Computed values

According to r²SCAN+rVV10 + harmonic transition-state theory on rescaled r²SCAN geometries and vibrations, H interstitial migration in orthorhombic ZrSi2 (Cmcm, #63) (without tunneling correction, parallel to [100] (fastest direction), H2 pressure of 1 bar, dilute-solution approximation, ignoring compound precipitation) (remark: not checked against measurements) has a log10 of the permeability in atoms/(m s) (100 °C) of 1.9, a log10 of the permeability in atoms/(m s) (400 °C) of 9.7 and a log10 of the permeability in atoms/(m s) (800 °C) of 13.4.
According to r²SCAN + harmonic transition-state theory, H interstitial migration in cubic ZrC (Fm-3m, #225) (over-barrier hopping only, P_H2 = 1 bar, extrapolated from the dilute limit, compound precipitation ignored) (remark: not checked against measurements) has a log10 of the permeability in atoms/(m s) (100 °C) of 1.1, a log10 of the permeability in atoms/(m s) (400 °C) of 9.0 and a log10 of the permeability in atoms/(m s) (800 °C) of 12.7.
According to r²SCAN+rVV10 + harmonic transition-state theory on rescaled r²SCAN geometries and vibrations, O migration by the interstitial mechanism in WC (P-6m2) (in the fastest direction, along [001], under 1 bar each of H2O and H2, as if the solution stayed dilute and no compound formed) (remark: not checked against measurements; a lower path may have been missed) has a log10 of the permeability in atoms/(m s) (100 °C) of -75.7, a log10 of the permeability in atoms/(m s) (400 °C) of -32.7 and a log10 of the permeability in atoms/(m s) (800 °C) of -12.6.
At the r²SCAN+rVV10 + harmonic transition-state theory on rescaled r²SCAN geometries and vibrations level, He interstitial migration in tetragonal CuAl2 (I4/mcm, #140) (maximum over directions, along [001], 1 bar of helium, treated as a dilute solid solution with no compound phases) (remark: not checked against measurements) shows a log10 of the permeability in atoms/(m s) (100 °C) of -24.0, a log10 of the permeability in atoms/(m s) (400 °C) of -6.1 and a log10 of the permeability in atoms/(m s) (800 °C) of 2.2.
According to RPBE + harmonic transition-state theory on rescaled r²SCAN geometries and vibrations, O interstitial migration in cubic Ni3Si (Pm-3m, #221) (H2O and H2 partial pressures of 1 bar each, dilute-solution approximation, compound formation neglected) (remark: not checked against measurements) has a log10 of the permeability in atoms/(m s) (100 °C) of -36.0, a log10 of the permeability in atoms/(m s) (400 °C) of -10.8 and a log10 of the permeability in atoms/(m s) (800 °C) of 1.1.
At the PBEsol + harmonic transition-state theory on rescaled r²SCAN geometries and vibrations level, B interstitial migration in cubic W (Im-3m, #229) (B2H6 and H2 partial pressures of 1 bar each, dilute-solution approximation, compound formation neglected) (remark: the same calculation in r2SCAN missed its lab check on diffusivities) shows a log10 of the permeability in atoms/(m s) (100 °C) of -22.2, a log10 of the permeability in atoms/(m s) (400 °C) of 0.0 and a log10 of the permeability in atoms/(m s) (800 °C) of 10.4.
At the r²SCAN + harmonic transition-state theory level, F interstitial migration in tetragonal TiAl3 (I4/mmm, #139) (direction of maximum diffusivity, lying in (001), in 1 bar HF + 1 bar H2, extrapolated from the dilute limit ignoring compound formation) (remark: not checked against measurements) shows a log10 of the permeability in atoms/(m s) (100 °C) of -2.7, a log10 of the permeability in atoms/(m s) (400 °C) of 6.3 and a log10 of the permeability in atoms/(m s) (800 °C) of 10.6.
According to RPBE + harmonic transition-state theory on rescaled r²SCAN geometries and vibrations, Cl interstitial migration in cubic Rh (Fm-3m, #225) (HCl and H2 partial pressures of 1 bar each, dilute-solution approximation, compound formation neglected) (remark: not checked against measurements; the small cell strains the interstitial, raising its energy; the small cell strains the saddle, raising its energy) has a log10 of the permeability in atoms/(m s) (100 °C) of -84.1, a log10 of the permeability in atoms/(m s) (400 °C) of -39.0 and a log10 of the permeability in atoms/(m s) (800 °C) of -18.0.
According to r²SCAN+rVV10 + harmonic transition-state theory on rescaled r²SCAN geometries and vibrations, Cl interstitial migration in cubic AuAl2 (Fm-3m, #225) (Cl2 pressure of 1 bar, dilute limit assumed, compound phases excluded) (remark: not checked against measurements; the barrier differs much at the rougher settings that chose the path; reaching this path from the most stable site may cost more) has a log10 of the permeability in atoms/(m s) (100 °C) of -15.3, a log10 of the permeability in atoms/(m s) (400 °C) of -0.5 and a log10 of the permeability in atoms/(m s) (800 °C) of 6.5.
At the r²SCAN+rVV10 + harmonic transition-state theory on rescaled r²SCAN geometries and vibrations level, F migration by the interstitial mechanism in OsAl (Pm-3m) (under 1 bar of F2, as if the solution stayed dilute and no compound formed) (remark: not checked against measurements) shows a log10 of the permeability in atoms/(m s) (100 °C) of -2.8, a log10 of the permeability in atoms/(m s) (400 °C) of 6.6 and a log10 of the permeability in atoms/(m s) (800 °C) of 11.0.
At the r²SCAN + harmonic transition-state theory level, B interstitial migration in cubic Ir (Fm-3m, #225) (B2H6 and H2 partial pressures of 1 bar each, dilute-solution approximation, compound formation neglected) (remark: this method missed its lab check on diffusivities; beyond the dilute limit, so only a formal value) shows a log10 of the permeability in atoms/(m s) (400 °C) of 3.6 and a log10 of the permeability in atoms/(m s) (800 °C) of 12.7.
According to PBEsol + harmonic transition-state theory on rescaled r²SCAN geometries and vibrations, C interstitial migration in cubic RuAl (Pm-3m, #221) (CH4 and H2 partial pressures of 1 bar each, dilute-solution approximation, compound formation neglected) (remark: not checked against measurements) has a log10 of the permeability in atoms/(m s) (100 °C) of -23.9, a log10 of the permeability in atoms/(m s) (400 °C) of -0.8 and a log10 of the permeability in atoms/(m s) (800 °C) of 10.2.
At the r²SCAN + harmonic transition-state theory level, C interstitial migration in orthorhombic TiSi2 (Fddd, #70) (a < b < c, along the fastest direction [100], p(CH4) = p(H2) = 1 bar, assuming a dilute solution and no compound formation) (remark: not checked against measurements) shows a log10 of the permeability in atoms/(m s) (100 °C) of -25.4, a log10 of the permeability in atoms/(m s) (400 °C) of -1.8 and a log10 of the permeability in atoms/(m s) (800 °C) of 9.4.
According to r²SCAN + harmonic transition-state theory, F interstitial migration in cubic Ag (Fm-3m, #225) (F2 pressure of 1 bar, dilute limit assumed, compound phases excluded) (remark: not checked against measurements; beyond the dilute limit, so only a formal value) has a log10 of the permeability in atoms/(m s) (100 °C) of 30.8, a log10 of the permeability in atoms/(m s) (400 °C) of 25.2 and a log10 of the permeability in atoms/(m s) (800 °C) of 22.7.
According to PBEsol + harmonic transition-state theory on rescaled r²SCAN geometries and vibrations, O interstitial migration in orthorhombic Ni2Si (Pnma, #62) (parallel to [010], where diffusion is fastest, H2O and H2 partial pressures of 1 bar each, dilute-solution approximation, ignoring compound formation) (remark: not checked against measurements) has a log10 of the permeability in atoms/(m s) (100 °C) of -27.8, a log10 of the permeability in atoms/(m s) (400 °C) of -6.5 and a log10 of the permeability in atoms/(m s) (800 °C) of 3.5.
According to r²SCAN+rVV10 + harmonic transition-state theory on rescaled r²SCAN geometries and vibrations, Ar interstitial migration in cubic Cu (Fm-3m, #225) (at rest Ar takes a site of Cu and pushes that atom out, under 1 bar of Ar, as if the solution stayed dilute and no compound formed) (remark: not checked against measurements; the small cell strains the interstitial, raising its energy; the small cell strains the saddle, raising its energy; reaching this path from the most stable site may cost more) has a log10 of the permeability in atoms/(m s) (100 °C) of -116.4, a log10 of the permeability in atoms/(m s) (400 °C) of -57.4 and a log10 of the permeability in atoms/(m s) (800 °C) of -29.9.
At the r²SCAN + harmonic transition-state theory level, C interstitial migration in cubic PtAl2 (Fm-3m, #225) (CH4 and H2 partial pressures of 1 bar each, dilute-solution approximation, compound formation neglected) (remark: not checked against measurements; a lower, broken-up form of the interstitial isn't counted) shows a log10 of the permeability in atoms/(m s) (100 °C) of -35.7, a log10 of the permeability in atoms/(m s) (400 °C) of -7.3 and a log10 of the permeability in atoms/(m s) (800 °C) of 6.1.
According to PBEsol + harmonic transition-state theory on rescaled r²SCAN geometries and vibrations, H interstitial migration in trigonal V2N (P-31m, #162) (in the (001) plane, along the overall fastest direction, excluding tunneling, 1 bar H2 atmosphere, hypothetical dilute solution without compound formation) (remark: not checked against measurements; reaching this path from the most stable site may cost more; beyond the dilute limit, so only a formal value) has a log10 of the permeability in atoms/(m s) (100 °C) of 11.9 and a log10 of the permeability in atoms/(m s) (400 °C) of 15.0.
At the PBEsol + harmonic transition-state theory on rescaled r²SCAN geometries and vibrations level, F interstitial migration in hexagonal Ru (P63/mmc, #194) (parallel to [001], where diffusion is fastest, HF and H2 partial pressures of 1 bar each, dilute-solution approximation, ignoring compound formation) (remark: not checked against measurements; reaching this path from the most stable site may cost more) shows a log10 of the permeability in atoms/(m s) (100 °C) of -75.0, a log10 of the permeability in atoms/(m s) (400 °C) of -33.9 and a log10 of the permeability in atoms/(m s) (800 °C) of -14.7.
According to r²SCAN+rVV10 + harmonic transition-state theory on rescaled r²SCAN geometries and vibrations, H interstitial migration in hexagonal Ta2AlC (P63/mmc, #194) (in the (001) plane, along the overall fastest direction, excluding tunneling, 1 bar H2 atmosphere, hypothetical dilute solution without compound formation) (remark: not checked against measurements) has a log10 of the permeability in atoms/(m s) (100 °C) of 7.6, a log10 of the permeability in atoms/(m s) (400 °C) of 12.7 and a log10 of the permeability in atoms/(m s) (800 °C) of 15.1.
According to PBEsol + harmonic transition-state theory on rescaled r²SCAN geometries and vibrations, O interstitial migration in cubic Nb (Im-3m, #229) (O2 pressure of 1 bar, dilute limit assumed, compound phases excluded) (remark: the same calculation in r2SCAN missed its lab check on diffusivities; beyond the dilute limit, so only a formal value) has a log10 of the permeability in atoms/(m s) (100 °C) of 56.7, a log10 of the permeability in atoms/(m s) (400 °C) of 39.4 and a log10 of the permeability in atoms/(m s) (800 °C) of 31.4.
At the r²SCAN + harmonic transition-state theory level, Cl interstitial migration in cubic IrAl (Pm-3m, #221) (Cl2 pressure of 1 bar, dilute limit assumed, compound phases excluded) (remark: not checked against measurements; the real crystal is probably full of vacancies, unlike this ideal one; the small cell strains the interstitial, raising its energy; the small cell strains the saddle, raising its energy) shows a log10 of the permeability in atoms/(m s) (100 °C) of -106.6, a log10 of the permeability in atoms/(m s) (400 °C) of -51.2 and a log10 of the permeability in atoms/(m s) (800 °C) of -25.5.
At the RPBE + harmonic transition-state theory on rescaled r²SCAN geometries and vibrations level, P interstitial migration in tetragonal TiAl (P4/mmm, #123) (parallel to [001], where diffusion is fastest, PH3 and H2 partial pressures of 1 bar each, dilute-solution approximation, ignoring compound formation) (remark: not checked against measurements; run without spin, though r2SCAN would give the crystal moments) shows a log10 of the permeability in atoms/(m s) (100 °C) of -10.3, a log10 of the permeability in atoms/(m s) (400 °C) of 4.8 and a log10 of the permeability in atoms/(m s) (800 °C) of 12.0.
According to RPBE + harmonic transition-state theory on rescaled r²SCAN geometries and vibrations, N interstitial migration in cubic Al (Fm-3m, #225) (N2 pressure of 1 bar, dilute limit assumed, compound phases excluded) (remark: the same calculation in r2SCAN missed its lab check on diffusivities) has a log10 of the permeability in atoms/(m s) (800 °C) of 15.9.
According to PBEsol + harmonic transition-state theory on rescaled r²SCAN geometries and vibrations, Cl migration by the interstitial mechanism in TaC (Fm-3m) (at rest Cl takes a site of C and pushes that atom out, under 1 bar each of HCl and H2, as if the solution stayed dilute and no compound formed) (remark: not checked against measurements; the small cell strains the interstitial, raising its energy; the small cell strains the saddle, raising its energy; a lower path may have been missed) has a log10 of the permeability in atoms/(m s) (100 °C) of -151.0, a log10 of the permeability in atoms/(m s) (400 °C) of -76.1 and a log10 of the permeability in atoms/(m s) (800 °C) of -41.3.
At the RPBE + harmonic transition-state theory on rescaled r²SCAN geometries and vibrations level, S migration by the interstitial mechanism in Pd (Fm-3m) (under 1 bar each of H2S and H2, as if the solution stayed dilute and no compound formed) (remark: not checked against measurements; run without spin, though r2SCAN would give the crystal moments) shows a log10 of the permeability in atoms/(m s) (100 °C) of -1.7, a log10 of the permeability in atoms/(m s) (400 °C) of 7.9 and a log10 of the permeability in atoms/(m s) (800 °C) of 12.4.
At the RPBE + harmonic transition-state theory on rescaled r²SCAN geometries and vibrations level, B interstitial migration in cubic Mo (Im-3m, #229) (B2H6 and H2 partial pressures of 1 bar each, dilute-solution approximation, compound formation neglected) (remark: the same calculation in r2SCAN missed its lab check on diffusivities) shows a log10 of the permeability in atoms/(m s) (100 °C) of -8.6 and a log10 of the permeability in atoms/(m s) (400 °C) of 7.6.
According to r²SCAN+rVV10 + harmonic transition-state theory on rescaled r²SCAN geometries and vibrations, H interstitial migration in hexagonal TaN (P-6m2, #187) (without tunneling correction, parallel to [001] (fastest direction), H2 pressure of 1 bar, dilute-solution approximation, ignoring compound precipitation) (remark: not checked against measurements) has a log10 of the permeability in atoms/(m s) (100 °C) of -16.8, a log10 of the permeability in atoms/(m s) (400 °C) of -0.5 and a log10 of the permeability in atoms/(m s) (800 °C) of 7.1.
At the r²SCAN + harmonic transition-state theory level, F interstitial migration in cubic ScAl (Pm-3m, #221) (HF and H2 partial pressures of 1 bar each, dilute-solution approximation, compound formation neglected) (remark: not checked against measurements; beyond the dilute limit, so only a formal value) shows a log10 of the permeability in atoms/(m s) (100 °C) of 8.5 and a log10 of the permeability in atoms/(m s) (400 °C) of 12.8.
According to RPBE + harmonic transition-state theory on rescaled r²SCAN geometries and vibrations, O interstitial migration in tetragonal Ti2N (P42/mnm, #136) (direction of maximum diffusivity [001], in O2 at 1 bar, extrapolated from infinite dilution, compound phases not considered) (remark: not checked against measurements; one saddle of the network is mostly a move of host atoms, with an assumed prefactor; beyond the dilute limit, so only a formal value) has a log10 of the permeability in atoms/(m s) (100 °C) of 58.2, a log10 of the permeability in atoms/(m s) (400 °C) of 40.0 and a log10 of the permeability in atoms/(m s) (800 °C) of 31.6.
At the RPBE + harmonic transition-state theory level, F interstitial migration in cubic Ni (Fm-3m, #225) (ferromagnetic host, exposed to HF and H2 at 1 bar each, treated as a dilute solid solution with no compound precipitation) (remark: not checked against measurements) shows a log10 of the permeability in atoms/(m s) (100 °C) of -46.4, a log10 of the permeability in atoms/(m s) (400 °C) of -17.7 and a log10 of the permeability in atoms/(m s) (800 °C) of -4.3.
At the r²SCAN+rVV10 + harmonic transition-state theory on rescaled r²SCAN geometries and vibrations level, S interstitial migration in cubic TiN (Fm-3m, #225) (at rest S takes a site of N and pushes that atom out, under 1 bar of S2, as if the solution stayed dilute and no compound formed) (remark: not checked against measurements; the small cell strains the interstitial, raising its energy; the small cell strains the saddle, raising its energy) shows a log10 of the permeability in atoms/(m s) (100 °C) of -112.8, a log10 of the permeability in atoms/(m s) (400 °C) of -54.6 and a log10 of the permeability in atoms/(m s) (800 °C) of -27.6.